Computed values

According to r²SCAN on HSE06 geometries, a Sc substitutional on Al paired with the N vacancy in wurtzite aluminium nitride (P6_3mc, no. 186) (charge -2, spin 1/2, about C1 symmetry, nucleus: Al with 3 N at 1.95 to 1.97 Å, 2.81 Å from the atom with the most spin) (remark: the isotropic part lacks core polarization) has an isotropic ²⁷Al hyperfine coupling a of 170 MHz and an axial ²⁷Al hyperfine coupling b (A∥ = a + 2b) of 13.6 MHz. At the rev-vdW-DF2 level, Ru(C2H5)Cp(CO)2 adsorbed on Ru(0001) precovered with 7.5 NH per nm² (lateral cell area: 1.59 nm²) (remark: this method missed its lab check on clean surfaces; the layer has a lower arrangement that the search missed) shows a change in adsorption energy from the clean surface (positive if weaker) of 0.82 eV. At the DFT (r2SCAN) level, copper segregated at the Ir(111)∥TiN(001) coincidence interface (most favorable segregation site, 1 solute per 1.02 nm², supercell with 16:11 surface cells, rotation angle 4.3°, in-plane strains in TiN of 3.6% and 0.3%) (remark: an idealized interface, with no sites tried inside the TiN) shows a shortest Cu-Ir distance from the solute of 2.64 Å, a shortest Cu-Ti distance from the solute of 2.76 Å, a shortest Cu-N distance from the solute of 2.82 Å, a Bader charge of the Cu solute of 0.26 e, a Hirshfeld magnetic moment of the Cu solute of 0.00 μB and a Voronoi volume of the Cu solute of 14.7 Å³. According to r²SCAN+rVV10//rev-vdW-DF2, the reaction MoOF4* → MoOF3* + F* on Mo(110) precovered with 10.7 CO per nm² (1.12 nm² cell) (remark: the same calculation in rev-vdW-DF2 missed its lab check on clean surfaces' barriers; a ligand has nearly left the adsorbed molecule) has an activation barrier from the adsorbed reactant of 0.34 eV. At the r²SCAN+rVV10 level, polar o-phase ZrO2 (Pca21, No. 29) with Se at an anion-site fraction of 3.12% (supercell of Zr32O62Se2, σ_ij = 0 for all components) shows an effective coordination number of Zr of 6.5, a mean bond length of Zr of 2.154 Å, an effective coordination number of O of 3.4, a mean bond length of O of 2.150 Å, an effective coordination number of Se of 3.9 and a mean bond length of Se of 2.617 Å. According to LAK on r²SCAN geometries, an In atom (bonded to 5 O at 2.04 to 2.31 Å) in amorphous oxide of In and Zn in the atomic ratio 5:1 (non-defective cell, melt-quench realization 7) (remark: such values missed their lab check, which had only other elements; a learned potential made the glass) has a quadrupole coupling C_Q of ¹¹⁵In of -263 MHz. At the DFT-PBEsol level, the band of the O-H stretch of weakly hydrogen-bonded OH bonded to Si (2 modes per cell) at the reacting site before the step O-H* + O-HfBr3* → (O)2HfBr2* + HBr (earlier: HfBr4 binds at O-H and loses Br as HBr) on amorphous SiO2 with 4.1 OH per nm² (1.5 nm² cell) (remark: such values missed their lab check in r2SCAN+rVV10; one small patch, and a learned potential made the glass) shows a harmonic wavenumber (intensity-weighted mean) of 3507 cm-1. According to DFT (r2SCAN), La_i at the core of the undissociated 60° dislocation in elemental silicon (Si) (Fd-3m, no. 227) (Burgers vector 1/2⟨110⟩, line along ⟨110⟩, glide plane (111), core structure: glide set, with a 5/7 ring and its core atoms paired along the line, one defect per 15.4 Å of line) (remark: this method missed its lab check) has a binding energy to the dislocation (positive if they attract, Fermi level 0.21 eV above the valence band) of 4.23 eV and a binding energy to the dislocation (positive if they attract, Fermi level 0.34 eV above the valence band) of 4.23 eV. At the DD-PBE0 on HSE06 geometries level, a N substitutional on O paired with a Sn substitutional on Hf in monoclinic hafnium dioxide (charge +2, spin 1/2, on the O site with 3 Hf at a mean 2.08 Å, about C1 symmetry, nucleus: O with 3 Hf at 2.05 to 2.15 Å, 2.6 Å from the atom with the most spin) (remark: the sign means little, as η is near 1) shows a quadrupole coupling eQVzz/h of ¹⁷O of 0.75 MHz. According to DFT (r2SCAN), diffusion of the pair of substitutional Mg and a vacancy on Si sites along the (011) twin boundary in C54 TiSi2 (with a the shortest axis and c the longest) (remark: not checked against measurements) has a segregation energy from the same defect in bulk TiSi2 (negative if bound) of -0.67 eV. At the TASK level, a Si vacancy defect near the (111) Si/SiO2 interface (d = 0.7 Å into Si from interface 2, site coordinated by 1 O and 3 Si atoms) (remark: one site in one model; one charge is only metastable; a nearby site is lower; a lower state of another sort isn't counted; the defect moves or rebonds away from this site; the same calculation in HSE06 missed its lab check) shows a transition level above valence band of Si (+2/+1) of -1.22 eV. According to LAK ΔSCF on r²SCAN geometries, an O atom (neighbours Ga at 1.88 Å (which has 5 O), Ga at 1.93 Å (4 O), Ga at 1.94 Å (4 O); 2.35 Å from the defect) at interstitial H (charge -1; as H on metal; nearest metals Ga at 1.7 Å, Ga at 1.9 Å, Ga at 2.7 Å, Ga at 3.3 Å and Ga at 3.4 Å) in amorphous oxide of Ga and Zn in the atomic ratio 5:1 (remark: not checked against measurements; a learned potential made the glass; usually not the lowest form at this charge; without the cell's charged background, about 0.2 eV higher per unit of positive charge) has a core-level O 1s binding-energy shift (relative to its element's mean in the defect-free film) of -0.34 eV.